Computed values

* pristine Ag(111), ordered monolayer of the thiol C6H6S (R-SH → RS* + ½ H2, R = phenyl), 4.63 molecules per nm², 2 per cell: optB88-vdW on rev-vdW-DF2 geometries (remark: not checked against measurements; noisy by about 0.05 eV) work function of the unfunctionalized surface 4.79 eV
* pristine Ir(111), ordered monolayer of the thiol C12H26S (R-SH → RS* + ½ H2, R = dodecyl), 5.24 molecules per nm², 1 per cell: BEEF-vdW on rev-vdW-DF2 geometries (remark: not checked against measurements) work function of the unfunctionalized surface 5.72 eV
* pristine Mo(110), ordered monolayer of the carboxylic acid C7H6O2 (R-COOH → RCOO* + ½ H2, R = phenyl), 3.58 molecules per nm², 1 per cell: optB88-vdW on rev-vdW-DF2 geometries (remark: not checked against measurements; noisy by about 0.05 eV) work function of the unfunctionalized surface 4.84 eV
* pristine W(110), ordered monolayer of the phosphonic acid C10H6F17O3P (R-PO(OH)2 → RPO3* + H2, R = 1H,1H,2H,2H-perfluorodecyl), 3.54 molecules per nm², 1 per cell: optB88-vdW on rev-vdW-DF2 geometries (remark: not checked against measurements; noisy by about 0.05 eV) work function of the unfunctionalized surface 5.06 eV
* pristine Cu(100), ordered monolayer of the phosphonic acid C10H6F17O3P (R-PO(OH)2 → RPO3* + H2, R = 1H,1H,2H,2H-perfluorodecyl), 2.63 molecules per nm², 1 per cell: optB88-vdW on rev-vdW-DF2 geometries (remark: not checked against measurements; noisy by about 0.05 eV) work function of the unfunctionalized surface 4.83 eV
* clean TiN(100), ordered monolayer of the phosphonic acid C10H6F17O3P (R-PO(OH)2 → RPO3* + H2, R = 1H,1H,2H,2H-perfluorodecyl), 3.2 molecules per nm², 2 per cell: optB88-vdW on rev-vdW-DF2 geometries (remark: not checked against measurements; noisy by about 0.05 eV) work function of the unfunctionalized surface 3.19 eV
* pristine Pt(111), ordered monolayer of the thiol C4H10S (R-SH → RS* + ½ H2, R = butyl), 4.28 molecules per nm², 2 per cell: optB88-vdW on rev-vdW-DF2 geometries (remark: not checked against measurements; noisy by about 0.05 eV) work function of the unfunctionalized surface 5.99 eV
* pristine Ta(110), ordered monolayer of the phosphonic acid C6H7O3P (R-PO(OH)2 → RPO3H* + ½ H2, R = phenyl), 5.21 molecules per nm², 2 per cell: r²SCAN+rVV10 on rev-vdW-DF2 geometries (remark: not checked against measurements) work function of the unfunctionalized surface 5.02 eV
* bare Au(111), ordered monolayer of the phosphonic acid C6H7O3P (R-PO(OH)2 → RPO3H* + ½ H2, R = phenyl), 4.58 molecules per nm², 2 per cell: optB88-vdW on rev-vdW-DF2 geometries (remark: not checked against measurements; noisy by about 0.05 eV; without the herringbone reconstruction) work function of the unfunctionalized surface 5.50 eV
* bare Ru(0001), ordered monolayer of the amine C12H27N (R-NH2 → RNH2*, R = dodecyl), 5.29 molecules per nm², 1 per cell: optB88-vdW on rev-vdW-DF2 geometries (remark: not checked against measurements; noisy by about 0.05 eV) work function of the unfunctionalized surface 5.31 eV
* pristine Co(0001), ordered monolayer of the phosphonic acid C4H11O3P (R-PO(OH)2 → RPO3H* + ½ H2, R = butyl), 3.81 molecules per nm², 1 per cell: optB88-vdW on rev-vdW-DF2 geometries (remark: not checked against measurements; noisy by about 0.05 eV) work function of the unfunctionalized surface 5.23 eV